Calculated properties

MnCoGe (manganese cobalt germanide) (#156), at 300 K / r²SCAN (remark: metallic, and in good metals electrons carry most of the heat; the lattice part leaves out scattering by electrons, so may be too high) / Wiedemann–Franz estimate of the electron thermal conductivity in PBEsol at 300 K: 15 W/m-K / lattice thermal conductivity: 3.6 W/m-K / isotope-pure lattice thermal conductivity (LTC): 3.6 W/m-K / phonon thermal conductivity κph in grains of size 100 nm: 2.9 W/m-K / phonon thermal diffusivity Dph: 1.2 mm²/s / CV per unit volume: 3.01 MJ/(m³ K) / anharmonic phonon line width in % of frequency (heat-capacity-weighted average): 3.2
ε-Ag3Sn, at 300 K / r²SCAN (remark: metallic, and in good metals electrons carry most of the heat; the lattice part leaves out scattering by electrons, so may be too high) / electronic part of the thermal conductivity at 300 K derived from the electrical resistivity via the W–F law: 76 W/m-K / κL,a: 1.4 W/m-K / κL along b: 1.0 W/m-K / lattice thermal conductivity along [001]: 0.92 W/m-K
V3B2 (vanadium boride) (#127), at 300 K / r²SCAN (remark: metallic, and in good metals electrons carry most of the heat; the lattice part leaves out scattering by electrons, so may be too high) / electronic part of the thermal conductivity at 300 K derived from the electrical resistivity via the W–F law: 75 W/m-K / lattice thermal conductivity: 120 W/m-K / isotope-pure lattice thermal conductivity (LTC): 120 W/m-K / phonon thermal conductivity κph in grains of size 100 nm: 41 W/m-K / phonon thermal diffusivity Dph: 40 mm²/s / CV per unit volume: 3.03 MJ/(m³ K) / anharmonic phonon line width in % of frequency (heat-capacity-weighted average): 0.21
Sc5Ge4 (scandium germanide) (#62), at 300 K / r²SCAN (remark: metallic, and in good metals electrons carry most of the heat; the lattice part leaves out scattering by electrons, so may be too high) / Wiedemann–Franz estimate of the electron thermal conductivity in PBEsol at 300 K: 4.6 W/m-K / a-axis lattice thermal conductivity of a single 100 nm grain: 2.1 W/m-K / grain-interior phonon thermal conductivity parallel to b at 100 nm grain size: 2.0 W/m-K / intragranular κ_lat along the c axis (grain size 100 nm): 2.0 W/m-K
CaF2-type cobalt disilicide, at 300 K / r²SCAN (remark: metallic, and in good metals electrons carry most of the heat; the lattice part leaves out scattering by electrons, so may be too high) / electronic part of the thermal conductivity at 300 K derived from the electrical resistivity via the W–F law: 81 W/m-K / lattice thermal conductivity: 24 W/m-K / isotope-pure lattice thermal conductivity (LTC): 24 W/m-K / phonon thermal conductivity κph in grains of size 100 nm: 16 W/m-K / phonon thermal diffusivity Dph: 8.6 mm²/s / CV per unit volume: 2.79 MJ/(m³ K) / anharmonic phonon line width in % of frequency (heat-capacity-weighted average): 0.82; vs measured: thermal conductivity 51 W/(m K) (ceramic, 350 K)
D019 trititanium aluminide, at 300 K / r²SCAN (remark: metallic, and in good metals electrons carry most of the heat; the lattice part leaves out scattering by electrons, so may be too high) / electronic part of the thermal conductivity at 300 K derived from the electrical resistivity via the W–F law: 14 W/m-K / lattice thermal conductivity: 17 W/m-K / isotope-pure lattice thermal conductivity (LTC): 18 W/m-K / phonon thermal conductivity κph in grains of size 100 nm: 12 W/m-K / phonon thermal diffusivity Dph: 7.5 mm²/s / CV per unit volume: 2.25 MJ/(m³ K) / anharmonic phonon line width in % of frequency (heat-capacity-weighted average): 0.61
L10 MnPd, at 300 K / r²SCAN (remark: metallic, and in good metals electrons carry most of the heat; the lattice part leaves out scattering by electrons, so may be too high) / Wiedemann–Franz estimate of the electron thermal conductivity in PBEsol at 300 K: 61 W/m-K / lattice thermal conductivity: 13 W/m-K / isotope-pure lattice thermal conductivity (LTC): 14 W/m-K / phonon thermal conductivity κph in grains of size 100 nm: 10 W/m-K / phonon thermal diffusivity Dph: 4.9 mm²/s / CV per unit volume: 2.67 MJ/(m³ K) / anharmonic phonon line width in % of frequency (heat-capacity-weighted average): 0.80
Pd-Al compound Pd5Al3 (#55), at 300 K / r²SCAN (remark: metallic, and in good metals electrons carry most of the heat; the lattice part leaves out scattering by electrons, so may be too high) / electronic part of the thermal conductivity at 300 K derived from the electrical resistivity via the W–F law: 33 W/m-K / lattice thermal conductivity: 2.9 W/m-K / isotope-pure lattice thermal conductivity (LTC): 3.0 W/m-K / phonon thermal conductivity κph in grains of size 100 nm: 2.4 W/m-K / phonon thermal diffusivity Dph: 1.1 mm²/s / CV per unit volume: 2.70 MJ/(m³ K) / anharmonic phonon line width in % of frequency (heat-capacity-weighted average): 2.4
Nb5N6 (P63/mcm), at 300 K / r²SCAN (remark: metallic, and in good metals electrons carry most of the heat; the lattice part leaves out scattering by electrons, so may be too high) / electronic part of the thermal conductivity at 300 K derived from the electrical resistivity via the W–F law: 4.7 W/m-K / lattice thermal conductivity: 13 W/m-K / isotope-pure lattice thermal conductivity (LTC): 13 W/m-K / phonon thermal conductivity κph in grains of size 100 nm: 8.6 W/m-K / phonon thermal diffusivity Dph: 4.8 mm²/s / CV per unit volume: 2.73 MJ/(m³ K) / anharmonic phonon line width in % of frequency (heat-capacity-weighted average): 0.65
Mo3B2 (molybdenum boride) (#127), at 300 K / r²SCAN (remark: metallic, and in good metals electrons carry most of the heat; the lattice part leaves out scattering by electrons, so may be too high) / electronic part of the thermal conductivity at 300 K derived from the electrical resistivity via the W–F law: 34 W/m-K / κL,a: 30 W/m-K / κL along b: 30 W/m-K / lattice thermal conductivity along [001]: 35 W/m-K
L12 Cu3Al (#221), at 300 K / r²SCAN (remark: metallic, and in good metals electrons carry most of the heat; the lattice part leaves out scattering by electrons, so may be too high) / electronic part of the thermal conductivity at 300 K derived from the electrical resistivity via the W–F law: 180 W/m-K / lattice thermal conductivity: 8.5 W/m-K / isotope-pure lattice thermal conductivity (LTC): 8.6 W/m-K / phonon thermal conductivity κph in grains of size 100 nm: 6.7 W/m-K / phonon thermal diffusivity Dph: 2.7 mm²/s / CV per unit volume: 3.18 MJ/(m³ K) / anharmonic phonon line width in % of frequency (heat-capacity-weighted average): 2.3
hafnium tritelluride (#11), at 300 K / r²SCAN+rVV10 (remark: metallic, and in good metals electrons carry most of the heat; the lattice part leaves out scattering by electrons, so may be too high) / electronic thermal conductivity at 300 K from the Wiedemann–Franz law (r2SCAN): 6.1 W/m-K / κL,a: 3.9 W/m-K / κL along b: 6.4 W/m-K / lattice thermal conductivity along [001]: 0.85 W/m-K
MnB4 (Pnnm), at 300 K / r²SCAN (remark: metallic, and in good metals electrons carry most of the heat; the lattice part leaves out scattering by electrons, so may be too high) / Wiedemann–Franz estimate of the electron thermal conductivity in PBEsol at 300 K: 20 W/m-K / lattice thermal conductivity: 71 W/m-K / isotope-pure lattice thermal conductivity (LTC): 75 W/m-K / phonon thermal conductivity κph in grains of size 100 nm: 31 W/m-K / phonon thermal diffusivity Dph: 22 mm²/s / CV per unit volume: 3.21 MJ/(m³ K) / anharmonic phonon line width in % of frequency (heat-capacity-weighted average): 0.34
L12 Ni3Ge, at 300 K / r²SCAN (remark: metallic, and in good metals electrons carry most of the heat; the lattice part leaves out scattering by electrons, so may be too high) / electronic part of the thermal conductivity at 300 K derived from the electrical resistivity via the W–F law: 19 W/m-K / lattice thermal conductivity: 12 W/m-K / isotope-pure lattice thermal conductivity (LTC): 13 W/m-K / phonon thermal conductivity κph in grains of size 100 nm: 9.7 W/m-K / phonon thermal diffusivity Dph: 3.5 mm²/s / CV per unit volume: 3.48 MJ/(m³ K) / anharmonic phonon line width in % of frequency (heat-capacity-weighted average): 1.5
CrB-type vanadium monoboride (#63), at 300 K / r²SCAN (remark: metallic, and in good metals electrons carry most of the heat; the lattice part leaves out scattering by electrons, so may be too high) / electronic part of the thermal conductivity at 300 K derived from the electrical resistivity via the W–F law: 73 W/m-K / lattice thermal conductivity: 160 W/m-K / isotope-pure lattice thermal conductivity (LTC): 160 W/m-K / phonon thermal conductivity κph in grains of size 100 nm: 49 W/m-K / phonon thermal diffusivity Dph: 53 mm²/s / CV per unit volume: 3.03 MJ/(m³ K) / anharmonic phonon line width in % of frequency (heat-capacity-weighted average): 0.22
NiPd3Si4 (nickel palladium silicide) (#11), at 300 K / r²SCAN (remark: metallic, and in good metals electrons carry most of the heat; the lattice part leaves out scattering by electrons, so may be too high) / electronic part of the thermal conductivity at 300 K derived from the electrical resistivity via the W–F law: 44 W/m-K / lattice thermal conductivity: 4.8 W/m-K / isotope-pure lattice thermal conductivity (LTC): 4.9 W/m-K / phonon thermal conductivity κph in grains of size 100 nm: 3.2 W/m-K / phonon thermal diffusivity Dph: 1.8 mm²/s / CV per unit volume: 2.65 MJ/(m³ K) / anharmonic phonon line width in % of frequency (heat-capacity-weighted average): 1.7